Computed values

Formula  Case  Method  Bader charge of the Al atom [e]  Total Bader charge of the ligands [e]  Outward displacement of the Al atom [Å]  Length of the Al atom's shortest bond to the surface [Å]  Number of the Al atom's remaining bonds to the surface
fivefold-coordinated site on the α-AlF$_3$ (01$\bar{1}$2) surface  top Al atom (originally bonded to 5 F) carrying 3 OH (the surface has 3 F fewer), 1.92 nm^2 surface supercell  r2SCAN+rVV10  2.62  -2.54  0.03  1.75  2